According to SevenNet-l3i5 (machine-learned potential), La4B2O3N2 (Cm) has a cell volume per atom of 14.6 Å3/atom.
According to MACE-MPA-0 (machine-learned potential), Na2LiBa3SbBi2 (Amm2) has a polycrystalline transverse sound velocity of 1.652 km/s and an elastic-constant Debye temperature T_D of 165.3 K.
At the r²SCAN level, the (110) surface plane of intermetallic LaPdIn4 (Cmcm) (13.2 Å slab) shows a mean nearest-neighbour distance of 2.848 Å, a distance between the top and bottom atomic planes of the slab of 12.50 Å and a shortest interatomic distance of 2.644 Å.
At the TPSS level, carbon replacing germanium (site 2 of 7) in Sn2Si5Ge7 (P1) (site fraction 1/14) shows a calculated largest energy gap near the Fermi level of 0.281 eV and a calculated HOMO-LUMO energy gap ΔE_HL of 0.281 eV.
According to r²SCAN, GaAlNP (Pmc21) has a cell volume per atom of 15.1 Å3/atom.
According to r²SCAN, the (11-20) surface plane of EuGe2-type BaSi2 (10.1 Å slab) has a mean nearest-neighbour distance of 2.735 Å, a distance between the top and bottom atomic planes of the slab of 8.861 Å and a shortest interatomic distance of 2.359 Å.
According to r²SCAN, the (11-20) surface plane of Zr3N2 (zirconium nitride) (R3m) (6.4 Å slab) has a surface energy per unit area of 2.21 J m-2.
According to HSE, the (010) surface of SnBiSe3 (P21/m) (6.0 Å film) (remark: doubtful: it includes the strain energy of another functional's geometry) has a surface energy per unit area of 0.31 J m-2.
According to PET-OMAD-S (machine-learned potential), a neutral tantalum vacancy defect (site 3 of 4) in Zr3Ta4C7 (zirconium tantalum carbide) (P1) (42-atom cell, μ_i = μ_i(pure element)) has a formation enthalpy of 5.98 eV.
At the GGA-PBEsol level, the (100) surface plane of intermetallic LaAg3Al (I4mm) (6.4 Å slab) shows a work function of 3.51 eV.
At the SOGGA level, intermetallic LuNiIn2 (Cmcm) shows an electronic density of states near the Fermi level (within about 0.4 eV) of 0.423 states/eV per atom.
At the optB88-vdW+U level, a neutral uranium vacancy defect in Cs2U2O7 (cesium uranium oxide) (C2/m) (33 atoms per supercell) (remark: doubtful) shows a total magnetic moment per cell of 1.901 μB.